We ran DFT (PBE) on NiPtIr2Si4 [#6] (+4.5% uniaxial strain parallel to [001]) and found that its longest Pt–X distance (X = first-shell neighbor) is 3.063 Å and its mean lateral strain ε_lat is -1.501 %. We ran PBE+D3(BJ) on PtHfSe4 [#10] (+0.5% uniaxial strain parallel to [001]) and found that its longest Pt–X distance (X = first-shell neighbor) is 2.582 Å and its mean lateral strain ε_lat is -0.125 %. We ran PBE+D3(BJ) on ordered PtS0.5Se1.5 [#11] (-1% uniaxial strain parallel to [001]) and found that its longest Pt–X distance (X = first-shell neighbor) is 2.524 Å and its mean lateral strain ε_lat is 0.413 %. We ran DFT (PBEsol) on NiPtMo [#44] and found that its longest Pt–X distance (X = first-shell neighbor) is 2.696 Å. When Ni3PtGe4 [#6] (under biaxial strain of -1% in the (100) plane) is calculated with DFT (PBE), the longest Pt–X distance (X = first-shell neighbor) is 2.871 Å and the out-of-plane strain normal to (100) is 1.090 %. When MgHfFe2Pt2 [Imm2] (+1% biaxial strain in the (001) plane) is calculated with DFT (PBE), the longest Pt–X distance (X = first-shell neighbor) is 3.085 Å and the out-of-plane strain normal to (001) is -0.994 %. We ran DFT (PBEsol) on PtHfSi [#62] (under biaxial strain of +0.5% in the (001) plane) and found that its longest Pt–X distance (X = first-shell neighbor) is 3.078 Å and its out-of-plane strain normal to (001) is -0.349 %. When PtPdSi [Pm] (+0.75% biaxial strain in the (001) plane) is calculated with DFT (PBEsol), the longest Pt–X distance (X = first-shell neighbor) is 2.922 Å and the out-of-plane strain normal to (001) is -1.000 %. We ran PBE+D3(BJ) on TaPt3S6Se2 [P2/m] (+1% biaxial strain in the (100) plane) and found that its longest Pt–X distance (X = first-shell neighbor) is 2.526 Å and its out-of-plane strain normal to (100) is -1.284 %. When PtVS2Se2 [#12] (+1% uniaxial strain parallel to [001]) is calculated with PBE+D3(BJ), the longest Pt–X distance (X = first-shell neighbor) is 2.551 Å and the mean lateral strain ε_lat is -0.380 %. We ran PBE+D3(BJ) on PtVS4 [#10] (1 GPa) and found that its longest Pt–X distance (X = first-shell neighbor) is 2.407 Å and its (V − V_0)/V_0 is -1.963 %. When Fe2Co2PtNi3 [Pmm2] (-1.6% uniaxial strain along [100]) is calculated with DFT (PBE), the longest Pt–X distance (X = first-shell neighbor) is 2.626 Å and the mean lateral strain ε_lat is 0.620 %. When ordered PtGe0.5Si0.5 [#26] (-0.8% uniaxial strain parallel to [100]) is calculated with DFT (PBEsol), the longest Pt–X distance (X = first-shell neighbor) is 2.952 Å and the mean lateral strain ε_lat is 0.291 %. We ran DFT (PBEsol) on Pt3Ru7 [#38] (-1.2% uniaxial strain parallel to [001]) and found that its longest Pt–X distance (X = first-shell neighbor) is 2.761 Å and its mean lateral strain ε_lat is 0.327 %. We ran DFT (PBEsol) on BiGaPt2 [#59] and found that its longest Pt–X distance (X = first-shell neighbor) is 2.943 Å. When PtCrO2 [C2/m] (+3.6% uniaxial strain along [001]) is calculated with DFT (PBEsol), the longest Pt–X distance (X = first-shell neighbor) is 2.044 Å and the mean lateral strain ε_lat is -1.344 %.